{"compound": "hexagonal YSc", "space_group": "P6̄m2", "system": "(0001)-plane biaxial strain: -1.2%", "method": "PBEsol", "volume [Å3/atom]": 27}
{"compound": "tetragonal Be₃CoO₄", "space_group": "I4̄2m", "method": "PBE", "net magnetic moment μ [μ_B/atom]": 0.4}
{"compound": "tetragonal ordered Ge₀.₇₅Si₀.₂₅", "space_group": "P4̄m2", "system": "under uniaxial strain of +2% in the [001] direction, other dimensions fixed", "method": "PBEsol", "lowest Γ-point phonon frequency excluding acoustic modes (imaginary reported as negative) [cm-1]": 84.57}
{"compound": "KCaPbNbO6", "space_group": "F-43m", "method": "PBEsol", "calculated minimum direct band gap [eV]": 1.796}